DFT-r2SCAN predicts that Sr$_{3}$Au$_{2}$In$_{9}$ [Immm] has a reflectance (450 nm) of 65 %, a reflectance (550 nm) of 64 %, a reflectance (633 nm) of 65 % and a reflectance (650 nm) of 65 %. r2SCAN+rVV10 gives Au$_{2}$S [P4/nmm] a reflectance (450 nm) of 33 %, a reflectance (550 nm) of 32 %, a reflectance (633 nm) of 35 % and a reflectance (650 nm) of 36 %. DFT-r2SCAN predicts that Rh$_{2}$TiSb [I4/mmm] has a reflectance (450 nm) of 52 %, a reflectance (550 nm) of 52 %, a reflectance (633 nm) of 53 % and a reflectance (650 nm) of 53 %. DFT-r2SCAN predicts that NiRhPd [I4mm] has a reflectance (450 nm) of 68 %, a reflectance (550 nm) of 74 %, a reflectance (633 nm) of 74 % and a reflectance (650 nm) of 74 %. DFT-r2SCAN gives Sr3Au3Sn2 [Cmcm] a reflectance (450 nm) of 47 %, a reflectance (550 nm) of 51 %, a reflectance (633 nm) of 52 % and a reflectance (650 nm) of 52 %. DFT-r2SCAN predicts that InMo6S8 [R-3] has a reflectance (450 nm) of 41 %, a reflectance (550 nm) of 41 %, a reflectance (633 nm) of 43 % and a reflectance (650 nm) of 46 %. DFT-r2SCAN gives Lu3Cu3Ga8 [Immm] a reflectance (450 nm) of 59 %, a reflectance (550 nm) of 60 %, a reflectance (633 nm) of 60 % and a reflectance (650 nm) of 60 %. DFT-r2SCAN predicts that Sc$_{2}$NiSe [Cmcm] has a reflectance (450 nm) of 37 %, a reflectance (550 nm) of 39 %, a reflectance (633 nm) of 40 % and a reflectance (650 nm) of 40 %. DFT-r2SCAN predicts that SrIrIn$_{6}$ [Pmma] has a reflectance (450 nm) of 60 %, a reflectance (550 nm) of 61 %, a reflectance (633 nm) of 64 % and a reflectance (650 nm) of 65 %. DFT-r2SCAN gives LaAg4Ga8 [I4/mmm] a reflectance (450 nm) of 69 %, a reflectance (550 nm) of 70 %, a reflectance (633 nm) of 73 % and a reflectance (650 nm) of 73 %. DFT-r2SCAN gives TiIn2 [P4/mmm] a reflectance (450 nm) of 49 %, a reflectance (550 nm) of 49 %, a reflectance (633 nm) of 46 % and a reflectance (650 nm) of 46 %. DFT-r2SCAN gives NdCo2As2 [#139] a reflectance (450 nm) of 41 %, a reflectance (550 nm) of 43 %, a reflectance (633 nm) of 47 % and a reflectance (650 nm) of 49 %. DFT-r2SCAN gives Nb$_{4}$SnB$_{3}$ [P6$_{3}$/mmc] a reflectance (450 nm) of 50 %, a reflectance (550 nm) of 51 %, a reflectance (633 nm) of 50 % and a reflectance (650 nm) of 49 %. DFT-r2SCAN predicts that SrCu2Zn2 [I4/mmm] has a reflectance (450 nm) of 65 %, a reflectance (550 nm) of 79 %, a reflectance (633 nm) of 80 % and a reflectance (650 nm) of 79 %. DFT-r2SCAN gives ordered PdSn$_{0.5}$Ge$_{0.5}$ [P2$_{1}$/m] a reflectance (450 nm) of 54 %, a reflectance (550 nm) of 58 %, a reflectance (633 nm) of 59 % and a reflectance (650 nm) of 59 %. DFT-r2SCAN predicts that ScMg$_{4}$Rh$_{5}$ [P4/mmm] has a reflectance (450 nm) of 49 %, a reflectance (550 nm) of 54 %, a reflectance (633 nm) of 56 % and a reflectance (650 nm) of 56 %. DFT-r2SCAN gives Mo$_{3}$MnB$_{4}$ [Pmm2] a reflectance (450 nm) of 49 %, a reflectance (550 nm) of 56 %, a reflectance (633 nm) of 57 % and a reflectance (650 nm) of 58 %. DFT-r2SCAN predicts that SrAuAl$_{6}$ [P4/mmm] has a reflectance (450 nm) of 60 %, a reflectance (550 nm) of 56 %, a reflectance (633 nm) of 50 % and a reflectance (650 nm) of 50 %. DFT-r2SCAN predicts that ordered Ta$_{0.5}$Nb$_{0.5}$Si$_{2}$ [C2/m] has a reflectance (450 nm) of 46 %, a reflectance (550 nm) of 48 %, a reflectance (633 nm) of 48 % and a reflectance (650 nm) of 47 %. DFT-r2SCAN predicts that Mo$_{2}$Rh$_{2}$Pt$_{5}$ [C2/m] has a reflectance (450 nm) of 71 %, a reflectance (550 nm) of 71 %, a reflectance (633 nm) of 72 % and a reflectance (650 nm) of 72 %. DFT-r2SCAN predicts that ZrTi$_{2}$Pd$_{8}$ [C2/m] has a reflectance (450 nm) of 53 %, a reflectance (550 nm) of 53 %, a reflectance (633 nm) of 53 % and a reflectance (650 nm) of 53 %. DFT-r2SCAN predicts that Hf$_{5}$TaRu$_{6}$ [Immm] has a reflectance (450 nm) of 49 %, a reflectance (550 nm) of 49 %, a reflectance (633 nm) of 51 % and a reflectance (650 nm) of 51 %. DFT-r2SCAN gives Zr$_{2}$GaP [Cmcm] a reflectance (450 nm) of 46 %, a reflectance (550 nm) of 46 %, a reflectance (633 nm) of 45 % and a reflectance (650 nm) of 45 %. DFT-r2SCAN predicts that ScIrAl [Pnma] has a reflectance (450 nm) of 53 %, a reflectance (550 nm) of 49 %, a reflectance (633 nm) of 50 % and a reflectance (650 nm) of 51 %.